Compound & Symmetry & Functional & Incompressibility [GPa] \\
\hline
trigonal CaAs$_{2}$O$_{6}$ & P$\bar{3}$1m & r2SCAN & 133 \\
cubic Zn$_{3}$MgS$_{4}$ & P$\bar{4}$3m & r2SCAN & 73 \\